Calculated properties

[DFT-PBEsol] ScCoSi (space group P4/nmm): frequency of the lowest Γ-point optical mode (negative values denote imaginary frequencies) = 175.3 cm⁻¹
[rVV10+SOC] CsY₂TlSe₄ (space group P-6m2): frequency of the lowest Γ-point optical mode (negative values denote imaginary frequencies) = 36.56 cm⁻¹
[DFT-r2SCAN] HgZn₃S₂Se₂ (space group Pm), uniaxial [100] strain of +1%: frequency of the lowest Γ-point optical mode (negative values denote imaginary frequencies) = 30.63 cm⁻¹
[DFT-PBEsol] Zn2Ga3AlO8 (space group R-3m), -1.5% biaxial strain in the (0001) plane: frequency of the lowest Γ-point optical mode (negative values denote imaginary frequencies) = 122.3 cm⁻¹, relative permittivity εr (electronic contribution, averaged over directions) = 4.004, static refractive index n(0) averaged over directions = 2.001, refractive index difference ne − no = -0.004
[MACE-MPA-0+D3(BJ) (machine-learned potential)] InGa₅As₆ (space group P3m1): frequency of the lowest Γ-point optical mode (negative values denote imaginary frequencies) = 31.72 cm⁻¹
[DFT-r2SCAN] Sr3AsClBr2 (space group P4/mmm): frequency of the lowest Γ-point optical mode (negative values denote imaginary frequencies) = 31.83 cm⁻¹, relative permittivity εr (electronic contribution, averaged over directions) = 4.107, static refractive index n(0) averaged over directions = 2.027
[SevenNet-0 (machine-learned potential)] YZn2 (space group P-62m): frequency of the lowest Γ-point optical mode (negative values denote imaginary frequencies) = 70.67 cm⁻¹
[PET-OMat-S (machine-learned potential)] Be₃Hg₂Se₃Te₂ (space group Cm): frequency of the lowest Γ-point optical mode (negative values denote imaginary frequencies) = 15.40 cm⁻¹